DFT results

the rhombohedral MgRh2SnO6 (0001) surface [R3, No. 146] (Rh-terminated, with 3 O and Mg beneath, from the bulk band edges) was studied in r²SCAN, where its electron affinity (EA) equals 4.42 eV.
Within r²SCAN, the orthorhombic Ba2Al6O11 (001) surface [Pnnm, No. 58] (terminated by AlO2 (out of AlO4), with Ba4Al2O6 beneath, from the bulk band edges) is found to have an electron affinity (EA) of 0.36 eV.
Within HSE, the tetragonal ordered Cd0.5Zn0.5SiAs2 (001) surface [I-4, No. 82] (terminated by a half-occupied layer of As, with ZnSi beneath, from the bulk band edges) is found to have an electron affinity (EA) of 4.00 eV.
Within r2SCAN+U, the (001) surface of Dy2Co(SO4)2(TeO3)2 [P-1] (ending in half a plane of Co over O, from the bulk band edges) (remark: 4f levels left out) is found to have an electron affinity (EA) of 2.37 eV.
Within r²SCAN, the (01-12) surface plane of rhombohedral potassium hexafluoroiridate(V) [R-3, No. 148] (F-terminated, with F beneath, from the bulk band edges) is found to have an electron affinity (EA) of 6.80 eV.
the triclinic Gd3CuO6 (1-10) surface [P-1, No. 2] (O-terminated, with O and O beneath, from the bulk band edges) was studied in HSE, where its electron affinity (EA) equals 4.63 eV.
The (001) surface of CuCrZrS4 [Imma] (ending in 2 S over 2 Zr, from the bulk band edges) was studied in HSE, where its electron affinity (EA) equals 4.96 eV.
Within r2SCAN+rVV10, the triclinic PtB2S4O16 (-111) surface [P-1, No. 2] (terminated by O (out of BO), with O, B (out of BO) and 4 O beneath, from the bulk band edges) is found to have an electron affinity (EA) of 4.58 eV.